4H-SiC (space group P63mc), O on C's site next to a vacancy of C, 4H polytype, charge -1, spin 1/2, on the hexagonal site of C and the quasi-cubic site of C, about Cs symmetry, nucleus: C with 4 Si at 1.84 to 2.19 Å, 2.19 Å from the atom with the most spin, mean of 2 alike by DFT-HSE06 → carbon-13 contact hyperfine coupling 68.6 MHz, ¹³C anisotropic hyperfine parameter b (A∥ = a + 2b) 4.67 MHz, integrated spin magnetization in the atom's Voronoi volume 0.065 electrons, l = 0 projected spin population in the atom's PAW sphere 0.010 electrons, atomic p spin population ρp (PAW sphere) 0.028 electrons